Calculated properties

According to PET-MAD, Sc2Pd2In [P4/mbm] (temperature: 1200) has a difference between the largest and the smallest expansion along the cell's axes, from 300 K to 1200 K, in dynamics under a universal potential of 12.8 10⁻⁶/K.